First-principles data

- disilicon dinitride oxide [Cmc2$_{1}$, #36], point defect $\mathrm{Fe_{Si}}$, charge -1, spin 5/2, about C1 symmetry, nucleus: O with 1 Si at 1.58 Å and 1 Fe at 1.82 Å, 1.82 Å from the atom with the most spin: DD-PBE0 on HSE06 geometries ¹⁷O isotropic hyperfine coupling constant -15.4 MHz, anisotropic ¹⁷O hyperfine coupling constant b (A∥ = a + 2b) -1.68 MHz, ¹⁷O quadrupole coupling constant -2.97 MHz, atomic spin population (Voronoi partitioning) 0.163 electrons
- HfZrO4 [Pc], Al on Hf's site, polar orthorhombic phase, Hf and Zr in alternate (001) planes, charge 0, spin 1/2, about C1 symmetry, nucleus: O with 1 Hf at 2.02 Å and 2 Zr at 2.02 to 2.12 Å, 2.81 Å from the atom with the most spin: PBEsol on HSE06 geometries (remark: a lower, rearranged state exists) ¹⁷O isotropic hyperfine coupling constant -1.50 MHz, anisotropic ¹⁷O hyperfine coupling constant b (A∥ = a + 2b) -3.21 MHz, ¹⁷O quadrupole coupling constant -0.96 MHz, atomic spin population (Voronoi partitioning) 0.019 electrons
- cubic diindium trioxide, $\mathrm{F_{O}}$–$\mathrm{Mg_{In}}$, charge +1, spin 1/2, on the In site with 6 O at a mean 2.18 Å, about C1 symmetry, nucleus: O with 4 In at 2.14 to 2.30 Å, 2.7 Å from the atom with the most spin: DD-PBE0 on HSE06 geometries ¹⁷O isotropic hyperfine coupling constant -11.8 MHz, anisotropic ¹⁷O hyperfine coupling constant b (A∥ = a + 2b) -15.2 MHz, ¹⁷O quadrupole coupling constant -1.36 MHz, atomic spin population (Voronoi partitioning) 0.085 electrons
- β-gallium sesquioxide, point defect $\mathrm{N_{i}}$, charge 0, spin 1/2, about C1 symmetry, nucleus: O with 3 Ga at 1.83 to 1.95 Å, 2.74 Å from the atom with the most spin: PBEsol on HSE06 geometries ¹⁷O isotropic hyperfine coupling constant -8.46 MHz, anisotropic ¹⁷O hyperfine coupling constant b (A∥ = a + 2b) -2.53 MHz, ¹⁷O quadrupole coupling constant 6.55 MHz, atomic spin population (Voronoi partitioning) 0.015 electrons
- alpha-quartz silicon(IV) oxide, $\mathrm{B_{Si}}$–$\mathrm{B_{Si}}$, charge -1, spin 1/2, about C1 symmetry, nucleus: O with 2 B at 1.59 to 1.61 Å, with the most spin: r²SCAN on HSE06 geometries (remark: in a test radical the isotropic part was over 25% off the all-electron value) ¹⁷O isotropic hyperfine coupling constant -113 MHz, anisotropic ¹⁷O hyperfine coupling constant b (A∥ = a + 2b) -129 MHz
- o-hafnium(IV) oxide [Pca2$_{1}$, #29], point defect $\mathrm{V_{O}}$, charge -1, spin 1/2, on the O site with 4 Hf at a mean 2.18 Å, about C1 symmetry, nucleus: O with 3 Hf at 2.04 to 2.13 Å, 4.41 Å from the atom with the most spin: DD-PBE0 on HSE06 geometries (remark: the electron may be partly the host's own) ¹⁷O isotropic hyperfine coupling constant -6.45 MHz, anisotropic ¹⁷O hyperfine coupling constant b (A∥ = a + 2b) -1.81 MHz, ¹⁷O quadrupole coupling constant 1.51 MHz, atomic spin population (Voronoi partitioning) 0.028 electrons
- wurtzite ZnO [P63mc], Sn on Zn's site next to a vacancy of Zn, charge +2, spin 1, about Cs symmetry, nucleus: O with 4 Zn at 1.95 to 1.99 Å, 3.0 Å from the atom with the most spin, mean of 2 alike: r²SCAN on HSE06 geometries (remark: in a test radical the isotropic part was over 25% off the all-electron value) ¹⁷O isotropic hyperfine coupling constant -3.62 MHz, anisotropic ¹⁷O hyperfine coupling constant b (A∥ = a + 2b) -4.78 MHz
- corundum (aluminum(III) oxide), point defect $\mathrm{C_{O}}$, charge +3, spin 1/2, about C1 symmetry, nucleus: O with 4 Al at 1.85 to 1.97 Å, 2.52 Å from the atom with the most spin: PBEsol on HSE06 geometries ¹⁷O isotropic hyperfine coupling constant -12.7 MHz, anisotropic ¹⁷O hyperfine coupling constant b (A∥ = a + 2b) -8.65 MHz, ¹⁷O quadrupole coupling constant 2.50 MHz, atomic spin population (Voronoi partitioning) 0.051 electrons